When a (211̄)-oriented monoclinic PbSn₂O₆ surface (#14) is calculated with r²SCAN, the surface energy is 1.3 J/m^2.